First-principles data

AM05+U gives Al2MnWO8 (aluminum manganese tungsten oxide) (No. 65) a largest local spin magnetic moment μ_spin of 3.056 Bohr magnetons.